Computed values

According to r2SCAN, PdNi4La2Sb3 [P-4m2, No. 115] has an ε′(633 nm) of 1.6 and an imaginary part of the relative permittivity at 633 nm of 14.
At the r2SCAN level, Ga2Pt2ZrCa [P-3m1, No. 164] shows an ε′(633 nm) of 2.9 and an imaginary part of the relative permittivity at 633 nm of 9.9.
According to r2SCAN, Ru3ZrSc2 [P-3m1, No. 164] has an ε′(633 nm) of 8.0 and an imaginary part of the relative permittivity at 633 nm of 17.
At the r2SCAN level, Al8Sc3Ca [R3m, No. 160] shows an ε′(633 nm) of 1.5 and an imaginary part of the relative permittivity at 633 nm of 34.
At the r2SCAN level, ordered RhIn0.25Ga0.75 [I4/mmm, No. 139] shows an ε′(633 nm) of 3.2 and an imaginary part of the relative permittivity at 633 nm of 14.
According to r2SCAN, Ga3Pd2Ba [Cmcm, No. 63] has an ε′(633 nm) of -2.8 and an imaginary part of the relative permittivity at 633 nm of 19.
At the r2SCAN level, CeRhPbH2 [P63/mmc] shows an ε′(633 nm) of 3.0 and an imaginary part of the relative permittivity at 633 nm of 7.6.
At the r2SCAN level, InAu12Pd3 [P4/mmm, No. 123] shows an ε′(633 nm) of -10 and an imaginary part of the relative permittivity at 633 nm of 11.
According to r2SCAN, TlMgSm [P-62m, No. 189] has an ε′(633 nm) of 1.5 and an imaginary part of the relative permittivity at 633 nm of 26.
At the r2SCAN level, Al2GaBa2 [C2/m, No. 12] shows an ε′(633 nm) of 2.4 and an imaginary part of the relative permittivity at 633 nm of 13.
According to r2SCAN, Zr5O2N5 [C2/m] has an ε′(633 nm) of 5.8 and an imaginary part of the relative permittivity at 633 nm of 3.4.
According to r2SCAN, Ba3ScZn4 [P4/mmm] has an ε′(633 nm) of -4.3 and an imaginary part of the relative permittivity at 633 nm of 11.
At the r2SCAN level, Mo3BaSe3 [P63/m, No. 176] shows an ε′(633 nm) of 14 and an imaginary part of the relative permittivity at 633 nm of 4.6.
At the r2SCAN level, Cu5PtPd4 [P4/mmm, No. 123] shows an ε′(633 nm) of -8.3 and an imaginary part of the relative permittivity at 633 nm of 21.
At the r2SCAN level, Al5Zn3Sr2 [Ibam, No. 72] shows an ε′(633 nm) of 0.09 and an imaginary part of the relative permittivity at 633 nm of 23.
At the r2SCAN level, IrNb3N [Cmcm, No. 63] shows an ε′(633 nm) of -0.13 and an imaginary part of the relative permittivity at 633 nm of 28.
According to r²SCAN+rVV10, ordered Ta0.5Nb0.5Se2 [P-6m2, No. 187] has an ε′(633 nm) of 10 and an imaginary part of the relative permittivity at 633 nm of 5.1.
According to r2SCAN, Tl2AuMg3La3 [P-62m, No. 189] has an ε′(633 nm) of -5.5 and an imaginary part of the relative permittivity at 633 nm of 22.
According to r²SCAN+rVV10, ordered LaTe0.2S0.8 [Immm, No. 71] has an ε′(633 nm) of -2.2 and an imaginary part of the relative permittivity at 633 nm of 2.2.
At the r2SCAN level, Ti2Zn [Cmcm] shows an ε′(633 nm) of 4.4 and an imaginary part of the relative permittivity at 633 nm of 23.
According to r2SCAN, Sr2Pd3AgAs4 [P-4m2] has an ε′(633 nm) of -6.6 and an imaginary part of the relative permittivity at 633 nm of 7.5.
At the r2SCAN level, Lu2CH2 [P-3m1, No. 164] shows an ε′(633 nm) of 9.5 and an imaginary part of the relative permittivity at 633 nm of 8.4.
At the r2SCAN level, Ga2La3 [P4/mbm, No. 127] shows an ε′(633 nm) of -4.7 and an imaginary part of the relative permittivity at 633 nm of 15.
According to r2SCAN, TiNb6Au [Amm2] has an ε′(633 nm) of -11 and an imaginary part of the relative permittivity at 633 nm of 27.